First-principles data

Q: What does DFT (PBEsol) give for the band of the Si-O stretch of OH bonded to Si (mixed with the bend of OH bonded to Si; motion of the slab's own bonds; the higher in wavenumber of 2 such; one mode per cell) at the reacting site before the step O-H* + SiMe3(OEt) → O-SiMe2(OEt)* + CH4 on OH-terminated amorphous SiO2 (4.1 OH nm⁻²) (computational cell 1.5 nm² in area) (remark: not checked against measurements; one small patch, and a learned potential made the glass)?
A: The per-cell infrared absorption intensity for light polarized normal to the surface is 0.0 km/mol.

Task: estimate the PBEsol on HSE06 geometries result for Ge on Al's site next to O on N's site in wurtzite AlN (P63mc) (charge +1, spin 1/2, about Cs symmetry, nucleus: Al with 4 N at 1.87 to 1.90 Å, 3.09 Å from the atom with the most spin, mean of 2 alike) (remark: this charge is never the stable one; the sign means little, as η is near 1).
Answer: ²⁷Al CQ -2.98 MHz

Task: estimate the r2SCAN+rVV10 in VASP result for PH3 adsorbed on hydroxylated monoclinic ZrO2(001), with 7.5 bridging OH per nm² (coverage 0.93 per nm², intact) (remark: not checked against measurements).
Answer: adsorbate binding energy Eb (more negative = stronger binding) -0.53 eV

Task: estimate the rev-vdW-DF2 result for cyclic C(CH3)(SiCl)CHCHCHCH adsorbed on the Si-terminated HfSi(210) surface (lattice parameters b < c < a) (remark: some starts fell apart, so it may be short-lived).
Answer: adsorbate net charge from Bader charge analysis -0.66 e, ΔΦ_ads at an area of 1.07 nm² per adsorbate -0.31 eV and highest-frequency harmonic mode of the adsorbate 3126 cm^-1